Calculated properties

Task: estimate the PBEsol+DMFT result for CoIr2In3 in P-3m1 (on the lattice of CoNi2In3).
Answer: largest long-lived d-shell local moment in the paramagnetic state 0.569 Bohr magnetons, largest instantaneous d-shell magnetic moment 1.426 Bohr magnetons and mass enhancement factor 1.713

Task: estimate the HISS result for Ti5WCo4 in P4/mmm, #123.
Answer: DOS within ~0.2 eV of EF 0.591 states/eV per atom

Q: What does PBEsol give for Hf3Co4Ge4 in Immm, #71?
A: The bulk modulus is 187 GPa.

Task: estimate the HSE06+D3(BJ) result for C16H6F4N2O2 in P21/c, #14 (at 6 GPa) (remark: doubtful: the cell isn't fully relaxed).
Answer: conduction-band effective mass 3.93 m₀

Q: What does PBEsol give for AgAu3Al4O8 in R-3m, #166?
A: The lowest zone-centre optic mode frequency (negative when imaginary) is 88.88 cm-1.

Task: estimate the mBEEF result for Ag2InGaGeO6 in C2, #5.
Answer: E_onset (α = 10 μm⁻¹) 3.941 eV, reflectance at 589 nm 12.40 %, real part of the complex refractive index at 589 nm 2.087, k (589 nm) 0.002, real part of the complex refractive index at 193 nm 1.766 and k (193 nm) 0.940

Task: estimate the HSE06 result for ZrCoNi in Cmcm, #63.
Answer: lowest zone-centre optic mode frequency (negative when imaginary) 113.9 cm-1

Q: What does r2SCAN give for V4NiGaC2 in P-6m2, #187?
A: The reflectance at 589 nm is 55.68 %, the real part of the complex refractive index at 589 nm is 3.906, the real part of the complex refractive index at 193 nm is 1.914 and the k (193 nm) is 2.449.

Task: estimate the SevenNet-0 (machine-learned potential) result for Nb2FeCoNi2GaAl in Pmm2, #25.
Answer: formation energy from the elements -0.39 eV per atom

Task: estimate the PBEsol result for Cr2Zn2CoNi in Amm2, #38.
Answer: reflectance at 589 nm 65.10 %, real part of the complex refractive index at 589 nm 3.720, k (589 nm) 4.512, real part of the complex refractive index at 193 nm 1.442 and k (193 nm) 2.106

Task: estimate the rVV10 result for C18H10Cl2P2O4 in P21/c, #14 (remark: without LO-TO splitting).
Answer: highest Γ-point phonon frequency 3246 cm-1

Q: What does LDA (VWN) give for YUO4 in I41/amd (remark: doubtful)?
A: The calculated Eg is 0.00 eV.

Task: estimate the r2SCAN result for Ti3VC2P2 in P-3m1 (+2.4% uniaxial strain along [0001]).
Answer: mean transverse normal strain -0.744 %

Q: What does r2SCAN give for Sr4AuHg3 in Pmm2, #25?
A: The bulk modulus is 32 GPa.

Q: What does BEEF-vdW give for Hf2NbTe6 in C2/m?
A: The volume is 31.5 Å3/atom.

Task: estimate the rVV10 result for C12H16CdN2S8 in C2/m, #12.
Answer: volume 13.7 Å3/atom

Task: estimate the r²SCAN+D3(BJ) result for hafnium trisulphide (HfS3) in P21/m, #11.
Answer: volume 20.2 Å3/atom

Task: estimate the HSE06+D3(BJ) result for Ti3VS3Se5 in P3m1, #156 (ε = +3% along [1-100], all other strain components zero).
Answer: largest local magnetic moment (spin contribution) 1.288 Bohr magnetons

Task: estimate the HSE06 result for TaTi2SiC4 in P3m1, #156 (ε_biax = -4.5% in the (10-10) plane).
Answer: calculated Eg 0.00 eV

Task: estimate the HSE12s result for TiAg in P4/mmm, #123 (remark: doubtful: it includes the strain energy of another functional's geometry).
Answer: total-energy difference E − E(ordered R-3m) -53.19 meV atom⁻¹

Task: estimate the TM result for Sc4ZrCd5 in P4/mmm, #123 (remark: doubtful: the cell isn't fully relaxed).
Answer: DOS within ~0.2 eV of EF 0.987 states/eV per atom

Task: estimate the TASK result for CrGaBr2F in P4/mmm, #123 (antiferromagnetic order between adjacent (100) planes).
Answer: magnetic moment 0.00 Bohr magnetons per atom

Q: What does SevenNet-0 (machine-learned potential) give for CdIn2SiO6 in R3 (R3 order with 62% unlike pairs)?
A: The transverse sound velocity vt of the polycrystalline aggregate is 3.155 km/s and the θD from elastic constants is 463.6 K.

Task: estimate the r2SCAN result for Hf5ZrZn2O2 in Amm2, #38 (at 8 GPa).
Answer: DOS within ~0.2 eV of EF 0.548 states/eV per atom